| Compound | Case | Theory | Remark | Result |
|---|---|---|---|---|
| transition state in the aqueous oxidation of the Ge-Ge bond of GeH3-GeH3 (a cluster model of germanium) by H2SO5 | 3 further explicit waters, etchant at 1 mol/L, its parts already together, one-step oxidation; at this point: 2 Ge-O bonds form, Ge-Ge breaks, O-O breaks and 2 H transfers | ωB97M-V/SMD//B3LYP-D4 | probably too high, as this functional overestimates saddles with a long O-O bond | Wiberg bond index of the Ge–Ge bond to the leaving group 0.71; central Ge atomic charge (IAO) 0.38 e; IAO partial charge of the leaving germanium atom 0.36 e; Ge-O WBO (bond being formed) 0.22 |
| the second transition state in the aqueous cleavage of the Ge-Ge bond of Ge(OH)3-GeH3 (a cluster model of germanium) by HF with H3O⁺ | 3 further explicit waters, etchant at 1 mol/L, its parts already together, associative path; at this point: Ge-Ge breaks and 2 H transfers | ωB97M-V/SMD//B3LYP-D4 | - | Wiberg bond index of the Ge–Ge bond to the leaving group 0.07; central Ge atomic charge (IAO) 1.84 e; IAO partial charge of the leaving germanium atom -0.35 e |